Calculated properties

SnSiO3 (R3m) | BLYP+D3(BJ) (remark: doubtful) | incompressibility 202 GPa